ordered SnS1.5Se0.5 [#156], substitutional arsenic impurity at the sulfur site (As_S) (site 3 of 3), substituted fraction x = 1/12; PBE+D3 (remark: doubtful); total magnetization of the cell 0.111 Bohr magnetons; maximum spin magnetic moment on a single atom 0.029 Bohr magnetons
ordered Ge0.5Si0.5O2 [#65]; HSE06@PBE; computed energy gap 4.63 eV
NiCuAl2 [#123], substitutional zinc impurity at the copper site (Zn_Cu), substituted fraction x = 1/8; PBE; DOS within ~0.4 eV of EF 0.230 states/eV per atom
WC-type molybdenum monocarbide, (11-20)-oriented surface, d_slab = 4.4 Å; PBEsol; workfunction 4.09 eV [expt.: MoC (phase not stated): work function 3.8 eV]